Within rev-vdW-DF2//r²SCAN+rVV10, the reaction O-AlMe2* + O → O-AlMe(CH2)* + OH (hydrogen abstraction by a radical; following O-H* + AlMe3 → O-AlMe2* + CH4; the grafted Al is bonded to one O and one OH of the surface) on OH-terminated α-cristobalite SiO2(101), 4.9 single SiOH/nm² (1.63 nm² supercell) (remark: not checked against measurements) is found to have an adsorption energy of the reactant before it reacts (negative values mean binding) of -0.70 eV and a ΔE_rxn from the separated reactants to the separated products of -0.27 eV.
Within r²SCAN+rVV10, the reaction SnH4(g) + H* → SnH3* + H2(g) (exchange with a surface group; the molecule's Sn atom gives one of its own H atoms to the leaving group, and takes the surface's) at a surface Si atom on Si(001)-2x1:H (2.36 nm² supercell) (remark: not checked against measurements) is found to have an adsorption energy of the reactant before it reacts (negative values mean binding) of -0.22 eV, a ΔE_rxn from the separated reactants to the separated products of -0.48 eV, a reaction energy to the adsorbed product state, referenced to the separated reactants, before desorption of -0.50 eV and a product desorption energy of 0.02 eV.
The ligand transfer F* + SOCl2 → Cl* + SOFCl, which hands Cl to a top Hf atom (originally bonded to 6 F) on HfF4(100) slab (1.52 nm² supercell) was studied in ωB97M-V//r²SCAN+rVV10 (remark: not checked against measurements), where its ΔE_ads before reaction (negative if bound) equals -1.33 eV, its ΔE_rxn (separated reactants → separated products) equals 0.07 eV, its reaction energy to the adsorbed products, referenced to the separated reactants, excluding desorption equals -0.41 eV and its E_des of the gaseous product equals 0.47 eV.
Within HSE06-D3(BJ)//r²SCAN+rVV10, the reaction SiH2Cl2(g) → SiHCl2* + H* (dissociative adsorption) at the two atoms of one dimer (bare Si and bare Si) on adsorbate-free Si(001)-(2×1) with one As atom immediately below the reaction site (2.36 nm² supercell) (remark: not checked against measurements; its electronic state is in doubt) is found to have an adsorption energy of the reactant before it reacts (negative values mean binding) of -0.46 eV, a reaction energy relative to the separated reactants of -2.24 eV and a reaction energy ΔE, separated reactants → product, at the most favorable site found of -2.48 eV.
Within HSE06-D3(BJ)//r²SCAN+rVV10, the reaction N-SiH(NMe2)2* + NH2 → N-Si(NMe2)2* + NH3 (hydrogen abstraction by a radical; following N-H* + SiH(NMe2)3 → N-SiH(NMe2)2* + HNMe2; the grafted Si is bonded to one NH of the surface) on β-Si3N4(0001) with 6.0 NH2 and 6.0 NH per nm² (1.50 nm² cell) (remark: not checked against measurements; no other adsorption site was searched) is found to have a ΔE_ads of the pre-reaction complex (negative when bound) of -0.18 eV.
The reaction O-H* + ZrCl4 → O-ZrCl3* + HCl (first ligand exchange) on amorphous HfO2 with 6.7 OH per nm² (1.19 nm² cell) was studied in r²SCAN+rVV10 (remark: not checked against measurements; one patch of a glass that a learned potential made), where its adsorption energy of the reactant before it reacts (negative values mean binding) equals -2.75 eV, its ΔE_rxn from the separated reactants to the separated products equals -1.43 eV, its energy of the separated products relative to the separated reactants, at the best site found equals -1.50 eV, its reaction energy to the adsorbed product state, referenced to the separated reactants, before desorption equals -1.44 eV and its product desorption energy equals 0.02 eV.
Within r²SCAN+rVV10, the reaction N-H* + ZrCp(NMe2)3 → N-Zr(C5H5)(NMe2)2* + HNMe2 (first ligand exchange) on AlN(10-10) with NH2 on every surface Al and H on every surface N, one per atom (0.93 nm² supercell) (remark: not checked against measurements) is found to have an adsorption energy of the reactant before it reacts (negative values mean binding) of -0.94 eV, a ΔE_rxn from the separated reactants to the separated products of -0.44 eV, an energy of the separated products relative to the separated reactants, at the best site found of -0.57 eV and a reaction energy to the adsorbed product state, referenced to the separated reactants, before desorption of -0.23 eV.
The ligand transfer F* + Si(CH3)4 → CH3* + SiF(CH3)3, which hands CH3 to a top Y atom (originally bonded to 3 O and 3 F) on fluorine-terminated bixbyite-type Y2O3(111) with a F surface density of 3.1 nm⁻² (1.94 nm² supercell) was studied in rev-vdW-DF2//r²SCAN+rVV10 (remark: not checked against measurements), where its ΔE_ads before reaction (negative if bound) equals -0.38 eV, its ΔE_rxn (separated reactants → separated products) equals 1.39 eV, its reaction energy to the adsorbed products, referenced to the separated reactants, excluding desorption equals 0.50 eV and its E_des of the gaseous product equals 0.89 eV.
Within rev-vdW-DF2//r²SCAN+rVV10, the etch step (*Ge)3GeF + HF(g) → (*Ge)2GeF2 + *GeH (HF breaking the Ge-Ge back bond) on F-covered Ge(111) with one adatom bound to each topmost Ge (cell area 1.25 nm²) (remark: not checked against measurements; a structure isn't fully relaxed) is found to have a ΔE_ads prior to reaction (< 0 when bound) of -0.28 eV and a reaction energy from separated reactants to product of 0.59 eV.
Within ωB97M-V//r²SCAN+rVV10, the reaction H2(g) + CH3* → H* + CH4(g) (exchange with a surface group; the molecule's H atom bonds to the surface group's C atom, and the rest of the molecule stays on the surface) at a surface Ga atom on H-terminated GaN(0001) apart from the reaction site (three-quarters of the surface atoms H-terminated, an adjacent Ga among them, A = 1.05 nm² per cell) (remark: not checked against measurements) is found to have an adsorption energy of the reactant before it reacts (negative values mean binding) of -0.26 eV, a ΔE_rxn from the separated reactants to the separated products of -0.14 eV, a reaction energy to the adsorbed product state, referenced to the separated reactants, before desorption of -0.52 eV and a product desorption energy of 0.39 eV.
The reaction RuCp2 → Ru(C5H5)* + C5H5* (dissociative adsorption) on Ir(111), with a quarter layer of O in fcc hollows (2×2) (1.02 nm² cell) was studied in rev-vdW-DF2//r²SCAN+rVV10 (remark: not checked against measurements), where its adsorption energy of the reactant before it reacts (negative values mean binding) equals -0.31 eV, its reaction energy relative to the separated reactants equals -0.65 eV and its reaction energy ΔE, separated reactants → product, at the most favorable site found equals -2.24 eV.
Within r²SCAN+rVV10, the reaction O-H* + InMe3 → O-InMe2* + CH4 (first ligand exchange) on hydroxylated MgO(111), with 13.1 bridging OH per nm² (cell area 0.91 nm²) (remark: not checked against measurements) is found to have a ΔE_ads of the pre-reaction complex (negative when bound) of -1.16 eV, a ΔE_rxn (separated reactants → separated products) of -1.45 eV, a ΔE_rxn from separated reactants to products still adsorbed on the surface of -1.64 eV and a gaseous product desorption energy of 0.19 eV.